Computed values

We ran rev-vdW-DF2 on the S penetration TS at CoSi2(111) (Si-terminated) (S areal density 2.0 nm⁻², path endpoints: lowest-energy subsurface sites ≤ 2.58 Å and 2.58–5.16 Å deep) (remark: the saddle leads to a state with a displaced host atom) and found that its smaller of the two sulfur normal-mode frequencies transverse to the reaction path with the host immobilized is 227 cm⁻¹ and its ν⊥(S) (higher of two modes perpendicular to the path, fixed host) is 356 cm⁻¹.

When atomic S on the Si-terminated C49-TiSi2(021) surface (axes a < c < b, 1.2 S atoms/nm², most stable site) is calculated with rev-vdW-DF2 (remark: the real surface would probably be partly covered by its own adatoms), the vibrational wavenumber of S in the frozen host (lowest of its three modes) is 182 cm⁻¹, the median of the three sulfur vibration frequencies in the rigid-lattice approximation is 205 cm⁻¹ and the ν_max(S) (highest of 3 modes, fixed host) is 360 cm⁻¹.